Mg₃HfAu₄ [P4/mmm, #123], cadmium-on-magnesium substitution (site 1 of 2), on 1 of 12 sublattice sites; r2SCAN meta-GGA; lattice constant a: 3.248 Å; unit-cell parameter c: 13.70 Å; average bond length at the dopant site (8 nearest neighbors): 2.888 Å; change in cell volume per atom: 0.486 %
CaPdAg [Imma, #74]; PET-OMat-S (machine-learned potential); mean atomic volume: 20.8 A^3/atom
LaHfRh2 [P4/mmm], (110) surface, 4.6 Å film; TM (remark: doubtful); average DOS within approximately ±0.2 eV of the Fermi level: 0.703 states/eV per atom
(010) Pd₂InSb surface [P2₁/c, #14], 9.4 Å slab; HSE06 hybrid DFT (remark: doubtful: it includes the strain energy of another functional's geometry); specific surface energy: 0.94 J/m^2